DFT results

We ran rev-vdW-DF2 on a (001)-oriented surface of HfCdF6 in No. 225 (12.6 Å thin film) and found that its electron affinity is 4.76 eV. When a (100)-oriented surface of Ag3Br2Cl2 in No. 2 (7.8 Å thin film) is calculated with r²SCAN, the electron affinity is 6.33 eV. When Sb substituting for P in Tl3PO4 in P63 (1 in 4) is calculated with HSE (remark: doubtful: it includes the strain energy of another functional's geometry), the substitutional energy is 5.39 eV. When Ga3AgBa in No. 107 is calculated with GGA-PBEsol, the calculated bandgap is 0.00 eV. We ran r²SCAN+SOC on PtMg2Ca in No. 62 and found that its N(E) within ~0.4 eV of E_F is 0.455 states/eV per atom. When the Ge_V defect in scheelite-type VYO4 in No. 88 (25% Ge doping) is calculated with GGA-PBEsol, the M_tot per cell is 1 μ_B and the max. atomic spin moment m_s is 0.117 μ_B. We ran r²SCAN+SOC on a (100)-oriented surface of Cu2Y2Mg in No. 127 (7.6 Å thin film) (remark: doubtful) and found that its N(E) within ~0.2 eV of E_F is 0.747 states/eV per atom. When the Ir_Si defect in epsilon-FeSi in No. 198 (6.25% Ir doping) is calculated with r²SCAN, the a is 4.482 angstrom, the avg. dopant–NN distance (13 neighbors) is 2.594 angstrom and the atomic volume change ΔΩ/Ω_0 is 5.453 %. When Al2Ag2TeSe3 in No. 42 is calculated with GGA-PBEsol, the bulk modulus is 57 GPa. We ran SevenNet-0 (machine-learned potential) on the Pb_K defect in cubic TaKO3 (1 in every 8 substituted) and found that its substitutional energy is 2.20 eV. We ran HSE12s on In2MnZr6 in No. 189 and found that its N(E) within ~0.4 eV of E_F is 0.924 states/eV per atom. When M-type TaGdO4 is calculated with r²SCAN-L, the max. atomic spin moment m_s is 6.746 μ_B. We ran GGA-PBEsol on a (100)-oriented surface of In5N2P2Sb in No. 119 (7.8 Å thin film) and found that its average distance from each atom to its closest neighbor is 2.321 angstrom, its film thickness t from the outermost nuclear positions is 7.256 angstrom and its shortest interatomic distance is 2.107 angstrom. We ran r²SCAN on SnPb2MgSe4 in No. 12 and found that its formation energy from the elements is -0.78 eV/atom. We ran DFT-LDA on a (110)-oriented surface of Mo2Ti in No. 139 (11.0 Å thin film) (remark: doubtful: it includes the strain energy of another functional's geometry) and found that its surface energy is 2.83 J/m2. We ran HSE on a (010)-oriented surface of BiMnS2Cl in No. 62 (7.7 Å thin film) (remark: not the ground state) and found that its surface energy is 0.33 J/m2.